Computed values

When the (110) Ti4AuIn3 surface in P4/mmm (thickness t = 10.4 Å) is calculated with HSE06 hybrid DFT (remark: doubtful: it includes the strain energy of another functional's geometry), the γ_surf is 1.45 J m⁻².
When the (0001) iridium surface in P6_3/mmc (thickness t = 15.5 Å) is calculated with r2SCAN+SOC, the γ_surf is 2.52 J m⁻².
When the (100) surface of Ag2SnS2Se in Cmc21 (18.3 Å film) is calculated with DFT-LDA (remark: doubtful: it includes the strain energy of another functional's geometry), the γ_surf is 0.27 J m⁻².
We ran PET-OMat-S (machine-learned potential) on the (010) CaY5Se6 surface in C2/m (thickness t = 12.1 Å) and found that its γ_surf is 0.80 J m⁻².
When the (11-20) surface of CdZn3Se2Te2 in P3m1 (8.4 Å film) is calculated with HSE06 hybrid DFT, the γ_surf is 0.15 J m⁻².
When the (100) tantalum diboride surface in I4_1/amd (thickness t = 9.5 Å) is calculated with AM05 (remark: doubtful: it includes the strain energy of another functional's geometry), the γ_surf is 2.98 J m⁻².
We ran HSE06 hybrid DFT on the (110) Pt4Ni4Ga surface in I4/mmm (thickness t = 11.1 Å) (remark: doubtful: it includes the strain energy of another functional's geometry) and found that its γ_surf is 1.66 J m⁻².
When the (100) TaV2Co5 surface in I4/mmm (thickness t = 3.6 Å) is calculated with BEEF-vdW (remark: doubtful: it includes the strain energy of another functional's geometry), the γ_surf is 2.70 J m⁻².
We ran DFT (PBEsol) on the (110) surface of Pt4Sn in I4/m (8.9 Å film) and found that its γ_surf is 1.98 J m⁻².
We ran HSE06 hybrid DFT on the (110) BeGeN2 surface in I-42d (thickness t = 7.4 Å) and found that its γ_surf is 2.30 J m⁻².
We ran vdW-DF2 on the (001) ZnSb2 surface in P2_1/c (thickness t = 8.6 Å) (remark: doubtful: it includes the strain energy of another functional's geometry) and found that its γ_surf is 0.51 J m⁻².
When the (11-20) surface of La2BiTe in R-3m (9.2 Å film) is calculated with MACE-MPA-0 (machine-learned potential), the γ_surf is 0.70 J m⁻².
We ran MACE-MPA-0 (machine-learned potential) on the (100) Ag2AuVS4 surface in I-42m (thickness t = 8.3 Å) and found that its γ_surf is 0.14 J m⁻².
When the (100) Sc2S2Se surface in Immm (thickness t = 3.7 Å) is calculated with MACE-MPA-0 (machine-learned potential), the γ_surf is 0.62 J m⁻².
We ran r2SCAN meta-GGA on the (110) MgLaCuZn surface in F-43m (thickness t = 4.9 Å) and found that its γ_surf is 0.93 J m⁻².
We ran SevenNet-l3i5 (machine-learned potential) on the (10-10) Ca2Au6Sb surface in P-3m1 (thickness t = 22.0 Å) and found that its γ_surf is 0.61 J m⁻².
When the (100) TaNbIn surface in I4mm (thickness t = 3.5 Å) is calculated with N12 (remark: doubtful: it includes the strain energy of another functional's geometry), the γ_surf is 2.24 J m⁻².
We ran HSEsol on the (110) W4Ir5Zn surface in P4/mmm (thickness t = 7.8 Å) (remark: doubtful: it includes the strain energy of another functional's geometry) and found that its γ_surf is 3.79 J m⁻².
We ran DFT (PBEsol) on the (110) Sr2Ir surface in Fm-3m (thickness t = 12.6 Å) and found that its γ_surf is 0.71 J m⁻².
When the (010) BeZnS2 surface in Pmn2_1 (thickness t = 14.5 Å) is calculated with HSE06 hybrid DFT, the γ_surf is 0.53 J m⁻².
We ran DFT (PBEsol) on the (010) ordered Hg0.4Zn0.6Se0.6Te0.4 surface in Cm (thickness t = 4.2 Å) and found that its γ_surf is 0.22 J m⁻².
When the (100) SrMnIrP2 surface in I-4m2 (thickness t = 7.9 Å) is calculated with BLYP (remark: doubtful: it includes the strain energy of another functional's geometry), the γ_surf is 0.77 J m⁻².
We ran SOGGA on the (110) Co3Zn surface in P4/mmm (thickness t = 3.6 Å) and found that its γ_surf is 2.50 J m⁻².
We ran CHGNet 0.3.0 (machine-learned potential) on the (010) V4W5 surface in C2/m (thickness t = 8.6 Å) and found that its γ_surf is 2.23 J m⁻².
When the (100) HfRuPdGa surface in I-4m2 (thickness t = 6.3 Å) is calculated with PET-OMAD-S (machine-learned potential), the γ_surf is 1.84 J m⁻².
We ran HSE06 hybrid DFT on the (001) V3Cu2 surface in I4/mmm (thickness t = 6.9 Å) (remark: doubtful: it includes the strain energy of another functional's geometry) and found that its γ_surf is 2.08 J m⁻².
When the (100) Nb2Al3 surface in C2/m (thickness t = 10.4 Å) is calculated with DFT (PBEsol), the γ_surf is 1.96 J m⁻².
When the (100) zinc metatitanate surface in P-1 (thickness t = 9.9 Å) is calculated with r2SCAN meta-GGA, the γ_surf is 0.54 J m⁻².
We ran HSE06 hybrid DFT on the (10-10) Ti2CoGa3 surface in P6_3/mmc (thickness t = 13.0 Å) (remark: doubtful: it includes the strain energy of another functional's geometry) and found that its γ_surf is 1.55 J m⁻².
We ran DFT (PBEsol) on the (100) CaPtCuGa2 surface in P4/nmm (thickness t = 6.4 Å) and found that its γ_surf is 1.14 J m⁻².
We ran DFT (PBEsol) on the (001) surface of Mg2NF in I41/amd (7.5 Å film) and found that its γ_surf is 0.93 J m⁻².
When the (100) surface of Sm3SbO3 in C2/m (11.9 Å film) is calculated with PET-OMat-S (machine-learned potential), the γ_surf is 0.58 J m⁻².